Calculated properties

monoclinic Au5Hg (C2/m) was studied in DFT (r2SCAN), where its volume per atom equals 18.1 Å3/atom.